First-principles data

* La2PdAu intermetallic in P21/m: r2SCAN meta-GGA interband ε2 (3 eV) 9.0, interband ε2 (5 eV) 5.4
* cesium erbium sulfide (CsErS2) in R-3m: r²SCAN+rVV10 bulk modulus 50 GPa
* thallium manganese tin selenide (Tl2MnSnSe4) in I-42m: r²SCAN+rVV10 sizes of spin moments (with spin-orbit coupling, Mn) 4.31 μB
* Cl2F2K2Mn in I4/mmm: HSE06 hybrid DFT sizes of the largest moments within atomic spheres (Mn) 4.28 μB